First-principles data

Q: What does DFT (PBEsol) give for the PtGeSe(100) surface (Pca21) (film thickness 6.0 Å)?
A: The EA is 4.67 eV.

Q: What does DFT (PBEsol) give for a nanosheet of WSSe (remark: doubtful)?
A: The EA is 4.00 eV.

Q: What does DFT (PBE) give for the (11-20) surface of hexagonal WO3 (P6/mmm) (8.6 Å film)?
A: The EA is 6.21 eV.
Experiment gives WO3 (P21/c) an electron affinity of 6.4 eV.

Task: estimate the DFT (PBEsol) result for the Cd2Zn3S4Se(11-20) surface (R3m) (film thickness 4.0 Å).
Answer: EA 3.67 eV